Calculated properties

HSE06 gives an AgAuHf(100) slab [P4/nmm, tetragonal] (d_slab = 8.6 Å) a work function φ of 3.61 eV.

r²SCAN+D3(BJ)-ATM predicts that a Mo3Nb2Ti(010) slab [Cmm2, orthorhombic] (d_slab = 6.8 Å) has a work function φ of 4.68 eV.

r2SCAN predicts that a Cu2AgPd3(10-10) slab [P-3m1, trigonal] (d_slab = 4.7 Å) has a work function φ of 4.84 eV.

r2SCAN gives a HfPo(11-20) slab [P63/mmc, hexagonal] (d_slab = 5.6 Å) a work function φ of 3.65 eV.

r2SCAN gives a CoY3Te(010) slab [P21/m, monoclinic] (d_slab = 7.8 Å) a work function φ of 2.73 eV.

AM05 gives an AgMo6(010) slab [Fmmm, orthorhombic] (d_slab = 10.9 Å) a work function φ of 4.25 eV.

PBEsol gives a thin film exposing the (001) face of MoTaB (thickness ≈ 8 Å, indices referred to the ordered cell) a work function φ of 3.96 eV.

r2SCAN gives a Co5Ta(100) slab [Cmmm, orthorhombic] (d_slab = 3.6 Å) a work function φ of 4.34 eV.

r2SCAN gives a PtLa2As(110) slab [Cmcm, orthorhombic] (d_slab = 8.1 Å) a work function φ of 2.28 eV.

r²SCAN+D3(BJ)-ATM predicts that the (11-20) surface of Mg2InN [R-3m] (6.4 Å film) has a work function φ of 3.63 eV.

MS-B86bl gives a ScMg4Ca3(110) slab [P4/mmm, tetragonal] (d_slab = 10.7 Å) a work function φ of 3.12 eV.

LDA predicts that a VLaN2(10-10) slab [P3121, trigonal] (d_slab = 11.2 Å) (remark: doubtful) has a work function φ of 3.68 eV.

PBEsol predicts that the (100) surface of TaWMo4 [Cmmm] (8.9 Å film) has a work function φ of 4.72 eV.

HSE06 predicts that a CoIr2Ru(100) slab [I4/mmm, tetragonal] (d_slab = 5.6 Å) (remark: doubtful) has a work function φ of 5.02 eV.

LDA gives the (010) surface of Y2Ni3B6 [Cmmm] (4.3 Å film) a work function φ of 3.22 eV.

PBEsol predicts that an Al5AuPtLa(100) slab [Imm2, orthorhombic] (d_slab = 8.3 Å) has a work function φ of 4.25 eV.

r2SCAN gives a thin film exposing the (100) face of Ga3Pd (thickness t ≈ 8 Å) a work function φ of 4.11 eV.

SCAN+rVV10 predicts that a thin film exposing the (100) face of CrTa4 (approximately 7 Å thick, {210} in cubic notation, with hafnium replacing the outermost tantalum) has a work function φ of 3.72 eV.

r²SCAN+D3(BJ)-ATM gives a Ga4AgCa(001) slab [C2/m, monoclinic] (d_slab = 15.5 Å) a work function φ of 4.44 eV.

PBEsol gives a FeVTa2(110) slab [P4/mmm, tetragonal] (d_slab = 6.5 Å) a work function φ of 4.63 eV.

HSE06 gives a Mo3V2Nb4(10-10) slab [P-3m1, trigonal] (d_slab = 7.8 Å) a work function φ of 3.79 eV.

HSE06 predicts that an AlZn(110) slab [P4/mmm, tetragonal] (d_slab = 11.9 Å) has a work function φ of 4.48 eV.

r2SCAN gives a PtZr2Ge(010) slab [P21/m, monoclinic] (d_slab = 7.8 Å) a work function φ of 3.80 eV.

r²SCAN+SOC predicts that an Al8CuRh2(010) slab [C2/m, monoclinic] (d_slab = 13.6 Å) has a work function φ of 4.37 eV.

BEEF-vdW predicts that the (110) surface of Hf4RhCu [P4/mmm] (9.0 Å film) has a work function φ of 4.09 eV.

PBEsol predicts that the (110) surface of Sc2PtSn [P4/mmm] (4.6 Å film) has a work function φ of 3.78 eV.

HSE06 predicts that a SnCo2Zr2(100) slab [Cmmm, orthorhombic] (d_slab = 3.9 Å) has a work function φ of 3.80 eV.

r2SCAN gives an ordered ScTe0.5Se0.5(11-20) slab [P-6m2, hexagonal] (d_slab = 7.7 Å) a work function φ of 3.38 eV.

v2-sregTM gives a RhMg2(110) slab [I4/mmm, tetragonal] (d_slab = 8.9 Å) a work function φ of 4.11 eV.

HSE06 gives a Ga3IrCa(100) slab [I4mm, tetragonal] (d_slab = 4.2 Å) a work function φ of 3.34 eV.

PBEsol gives a ZnBa2(101) slab [I4/mcm, tetragonal] (d_slab = 11.0 Å) a work function φ of 2.48 eV.

HSE06 predicts that the (101) surface of Ir2Rh [P4/mmm] (10.5 Å film) has a work function φ of 4.80 eV.